Simulation summary

| Compound | System | Functional | Lowest zone-center optical phonon frequency (negative if imaginary) [cm⁻¹] |
|---|---|---|---|
| α-Bi2O5Se | uniaxial strain ∥ [001]: -0.8% | MACE-MPA-0+D3(BJ) (machine-learned potential) | -35.20 |